DFT results

Formula, Symmetry, System, Functional, Remark, Result
CrAu8, I4/mmm, -, MACE-MPA-0 (machine-learned potential), -, E_form 0.02 eV atom⁻¹
Y2InCu3O6, C2/m, -, r²SCAN+D3(BJ)-ATM, -, max. Γ phonon freq. (computed cell) 678.8 cm^-1
CuAu2In, P4/mmm, -, PET-OMat-S (machine-learned potential), -, E_form -0.09 eV atom⁻¹
Nb2Zn, P4/nmm, -, GGA-PBEsol, -, density of electronic states g(E) within roughly 0.2 eV on either side of the Fermi level 0.924 states/eV per atom
Zr2WAu, Fm-3m, -, GGA-PBEsol, without LO-TO splitting, top zone-centre optical mode 199 cm^-1
AgNb3O8, C2/c, -, HISS, -, electron effective mass m* 1.45 m_0
MgCd3Hg2Se2Te4, P1, -, r²SCAN, -, hole effective mass (harmonic mean over directions) 0.191 m_0; max. Γ phonon freq. (computed cell) 263.6 cm^-1; excess enthalpy over a mechanical mixture of Cm Cd2HgSeTe2 and Cm Mg2HgSeTe2 -2.558 meV per atom
LaLu3N2Se2F2, Cm, +1% biaxial strain in the (010) plane, GGA-PBEsol, -, E_strained − E_unstrained 1.474 meV per atom; mean in-plane stress (negative in compression) 1.253 GPa
TaPd2In, P4/mmm, -, r²SCAN, -, crystal density 12.60 g cm⁻³; ⟨dNN⟩ 2.825 Å; unit cell dimension a 2.953 Å; unit-cell edge length c 7.687 Å; mean bond length between the In site and its 12 nearest neighbours 2.894 Å
TaVPt6, Cmmm, -, HSE, -, net magnetic moment μ 0.20 μ_B/atom
CaZrH6, Fm-3m, -, PET-MAD-S 1.6 (machine-learned potential), -, E_form 0.02 eV atom⁻¹
ordered CaGaAlSe3.5S0.5, Pm, -, GGA-PBEsol, -, max. Γ phonon freq. (computed cell) 407.7 cm^-1; excess enthalpy over a mechanical mixture of Cmcm CaGaAlS4 and Cmcm CaGaAlSe4 -0.830 meV per atom
NaScCu2Cl6, R-3, -, r²SCAN, doubtful, hole effective mass (harmonic mean over directions) 3.346 m_0
Sr2Al3Sn, R-3m, -, GGA-PBEsol, -, B0 50 GPa
MgCdHgSe3, Cm, -, PET-OMAD-S (machine-learned potential), -, B0 48 GPa
Na2SrAsF, P4/mmm, -, AK13, doubtful, hole effective mass (harmonic mean over directions) 0.470 m_0
Ba2RuSnO6, P4/mmm, -, HSE, doubtful; without LO-TO splitting, top zone-centre optical mode 716 cm^-1
LaV2Si2C, P4/mmm, on the lattice of LaMo2Si2C, r²SCAN+SOC, -, calculated electronic band gap 0.00 eV
RuGe2, I4/mcm, -, SevenNet-l3i5 (machine-learned potential), -, volume per atom 15.8 Å3/atom
Cs4TlF5, I4, -, GGA-PBEsol, -, single-crystal elastic constant C13 13.87 GPa; single-crystal elastic constant C33 42.84 GPa; single-crystal elastic constant C44 7.59 GPa; isotropic Poisson ratio (VRH) 0.312; polycrystalline P-wave velocity 2.647 km/s; aggregate shear-wave velocity VS 1.384 km/s
Cs2MgI3Cl, Immm, -, HSE, -, electron effective mass m* 0.41 m_0
ordered Hf0.5Zr1.5Pd, P4mm, at 4 GPa, DFT-LDA, -, volume per atom 18.3 Å3/atom
ScRu3B2, P6/mmm, -, r²SCAN, -, density of electronic states g(E) within roughly 0.2 eV on either side of the Fermi level 0.595 states/eV per atom; directionally averaged bare plasma frequency 4.557 eV; in-plane Drude plasma frequency 3.847 eV; ωp ∥ c 5.720 eV; direction-averaged ρλ 11.07 10⁻¹⁶ Ω m²; resistivity–mean free path product in the basal plane 13.43 10⁻¹⁶ Ω m²
V8Ni3Pd, C2/m, -, SevenNet-0 (machine-learned potential), -, E_form -0.12 eV atom⁻¹
BaSiCl6, Fm-3m, -, GGA-PBEsol, -, arithmetic mean of the Voigt and Reuss shear moduli 7.34 GPa; Hill Young's modulus EH 19.99 GPa; single-crystal elastic constant C11 61.44 GPa; single-crystal elastic constant C12 5.33 GPa; single-crystal elastic constant C44 1.57 GPa; max. Γ phonon freq. (computed cell) 386.0 cm^-1
Hf4Ir4BiSb3, P-43m, -, HSE, -, hole effective mass (harmonic mean over directions) 0.256 m_0; excess enthalpy over a mechanical mixture of F-43m HfIrSb and F-43m HfIrBi 1.920 meV per atom
CuInSiTe4, I-4, -, GGA-PBEsol, without LO-TO splitting, top zone-centre optical mode 347 cm^-1
LaLuS3, Cmcm, -, r²SCAN, -, crystal density 5.761 g cm⁻³; ⟨dNN⟩ 2.692 Å; unit cell dimension a 3.921 Å; cell parameter along the b axis 12.63 Å; unit-cell edge length c 9.545 Å; mean bond length between the Lu site and its 6 nearest neighbours 2.670 Å
Pd3AgAuSn, Pm, -, r²SCAN+SOC, -, density of electronic states g(E) within roughly 0.4 eV on either side of the Fermi level 0.298 states/eV per atom; excess enthalpy over a mechanical mixture of Cmmm Pd3Ag2Sn and Cmmm Pd3Au2Sn -6.097 meV per atom
ScVB4, P6/mmm, -, PET-MAD-S 1.6 (machine-learned potential), -, single-crystal elastic constant C44 191.5 GPa; isotropic Poisson ratio (VRH) 0.101; polycrystalline P-wave velocity 10.02 km/s; aggregate shear-wave velocity VS 6.675 km/s; Debye temperature from elastic constants 1052 K
Pd3AuInSn, P3m1, -, GGA-PBEsol, -, volume per atom 16.7 Å3/atom
Cd2Sc2O5, R3m, -, SCAN+rVV10, -, calculated electronic band gap 1.97 eV